Calculated properties

With PBEsol, we obtain for WCl4 [C2/m] a spin moment of W of 0.00 μB.